We ran RPBE//rev-vdW-DF2 on C2H6* → C2H5* + H* on the Mo/N-terminated β-Mo2N(001) surface (remark: the reactant is unbound in this method, so this means little) and found that its activation barrier from the adsorbed reactant is 0.93 eV.
We ran r²SCAN+rVV10 on polar orthorhombic (Pca21) ZrO2 with Se on 1.56% of the anion sites (stress-free, Zr32O63Se cell) (remark: not checked against measurements) and found that its lattice constant a is 5.293 Å, its lattice constant b is 5.085 Å and its lattice constant c is 5.095 Å.